First-principles data

| Crystal | Space group | Case | Theory | Remark | ΔE<sub>f</sub> [eV] |
|---|---|---|---|---|---|
| Sc-Ta-Ru-Ir compound ScTaRuIr | F-43m | neutral antisite Ru on the Sc sublattice, relative to the pure elements, supercell of 32 atoms | hybrid DFT (HSE06) | doubtful: it includes the strain energy of another functional's geometry | 1.17 |